Computed values

The etch step (*O)3Si(OH) + HCOOH(g) → (*O)2Si(OCHO)(OH) + *OH (HCOOH breaking the Si-O back bond) on amorphous SiO2 with 4.1 OH per nm² (at the Si that starts bonded to O at 1.59, O at 1.62, O at 1.64 and O at 1.65 Å, whose 1.62 Å bond breaks, 1.45 nm² cell) was studied in r²SCAN+rVV10 (remark: one patch of a glass that a learned potential made; one site of one small amorphous model; the saddle may be that of another motion; the surface is metastable, as it has a lower form), where its Si-O distance at the transition state (a bond that the reaction forms) equals 1.67 Å, its O-H distance at the transition state (a bond that the reaction forms) equals 0.97 Å, its scissile O–H bond length in the transition structure equals 2.06 Å and its scissile Si–O bond length in the transition structure equals 2.48 Å. An O atom (bonded to 3 In and 1 Zn; 3.66 Å from the defect) at an O vacancy (charge 0; the missing O was bonded to 2 Ga and 3 Zn; nearest metals Zn at 1.7 Å, Ga at 1.7 Å, Ga at 2.3 Å, Zn at 2.4 Å and Zn at 2.5 Å) in InGaZnO4 in a low-density amorphous state at 5.53 g/cm³ was studied in LAK on r²SCAN geometries (remark: such values missed their lab check; a learned potential made the glass; the sign means little, as η is near 1), where its nuclear quadrupole coupling constant C_Q of ¹⁷O equals -2.93 MHz.